First-principles data

Pca2₁ HfO<sub>2</sub> with an uncompensated oxygen-vacancy concentration of 3.12% of the O sublattice, (111) film under 0% biaxial epitaxial strain, Hf<sub>32</sub>O<sub>62</sub> cell; r2SCAN+rVV10; mass density ρ 10.561 g/cc; effective polar phonon wavenumber 315 cm^-1
monoclinic (P21/c) ZrO2 with La on 12.5% of the cation sites and F on 6.25% of the anion sites, stress-free, one quasi-random Zr28La4O60F4 cell; r2SCAN+rVV10; mass density ρ 5.851 g/cc; effective polar phonon wavenumber 316 cm^-1